| compound | symmetry | case | method | remark | dopant acceptor level above the valence-band top [eV] | defect's deepest level, from the nearer band edge [eV] |
|---|---|---|---|---|---|---|
| irarsite (IrAsS) | P2<sub>1</sub>3 | Ge<sub>As</sub> | r2SCAN+rVV10, against HSE06's band edges | - | 0.21 | 0.21 |
| Ca<sub>2</sub>SbI | R-3m | Na<sub>Ca</sub> | a hydrogen-like model (on r2SCAN+rVV10's band mass) | a hydrogen-like estimate | 0.08 | 0.08 |
| olivine-type Mg<sub>2</sub>SiSe<sub>4</sub> | - | Li<sub>Mg</sub> | r2SCAN+rVV10, against HSE06's band edges | - | 0.42 | 0.42 |
| Mg<sub>2</sub>SeS | Pmmn | Li<sub>Mg</sub> | r2SCAN, against HSE06's band edges | - | 0.26 | 0.26 |
| Y2O2Se | P-3m1 | N on O's site | r2SCAN+rVV10, against HSE06's band edges | - | 0.48 | 0.48 |
| Be3TeSe2 | Imm2 | Li on Be's site | r2SCAN+rVV10, against HSE06's band edges | - | 0.13 | 0.13 |
| DyCuO<sub>2</sub> | R-3m | N<sub>O</sub> | r2SCAN, against HSE06's band edges | 4f levels left out | 1.36 | 1.36 |
| Ba<sub>2</sub>PtHfO<sub>6</sub> | Fm-3m | K<sub>Ba</sub> | r2SCAN+rVV10, against HSE06's band edges | - | 0.44 | 0.44 |
| Zn2TeS | I-42d | P on S's site | r2SCAN, against HSE06's band edges | - | 0.43 | 0.43 |
| pyrite-type GeO<sub>2</sub> | - | Ga<sub>Ge</sub> | r2SCAN, against HSE06's band edges | - | 0.92 | 0.92 |
| MgZnBeTe3 | P31 | Li on Be's site | r2SCAN+rVV10, against HSE06's band edges | - | 0.33 | 0.33 |
| chalcopyrite CuBSe<sub>2</sub> | - | As<sub>Se</sub> | r2SCAN, against HSE06's band edges | - | 0.80 | 0.80 |
| Mg<sub>2</sub>SnSiN<sub>4</sub> | Pc | Li<sub>Mg</sub> | r2SCAN, against HSE06's band edges | - | 0.98 | 0.98 |
| CuAlS<sub>2</sub> | Pna2<sub>1</sub> | Be<sub>Al</sub> | a hydrogen-like model (on r2SCAN+rVV10's band mass) | a hydrogen-like estimate | 0.23 | 0.23 |
| AlOI | Pca2<sub>1</sub> | N<sub>O</sub> | a hydrogen-like model (on r2SCAN+rVV10's band mass) | a hydrogen-like estimate | 0.22 | 0.22 |
| Tl<sub>2</sub>TiO<sub>3</sub> | Pnma | N<sub>O</sub> | r2SCAN, against HSE06's band edges | - | 0.76 | 0.76 |